optB86b-vdW on r²SCAN geometries gives Ca on Ta's site in Ta4N5 in I4/m (rich limits set by the pure elements or spontaneous vacancies, ignoring other compounds) (remark: not checked against measurements) a Ca impurity formation energy in the Ta-rich limit, referenced to bulk Ca of 0.62 eV and a Ca impurity formation energy in the N-rich limit, referenced to bulk Ca of -1.93 eV.
optB86b-vdW on r²SCAN geometries gives a hafnium atom occupying a nickel lattice site in Ni3Si (nickel silicide) in Pm-3m (remark: not checked against measurements) a solution energy of Hf relative to bulk Hf and bulk Ni of 0.59 eV.
RPBE on r²SCAN geometries predicts that a platinum atom occupying a titanium lattice site in C2SiTi3 in P63/mmc (the lowest of the inequivalent sites) (remark: not checked against measurements) has a solution energy of Pt relative to bulk Pt and bulk Ti of 2.62 eV.
PBEsol on rescaled r²SCAN geometries gives Br trapped at a vacancy of N in TaN in P-6m2 (Br next to 6 Ta and 8 N, including the vacancy's formation, Br taken from HBr with release of H2, removed N referred to the pure element) (remark: not checked against measurements) a heat of solution without zero-point correction of 8.43 eV and a heat of solution with the ZPE correction calculated in r2SCAN of 8.47 eV.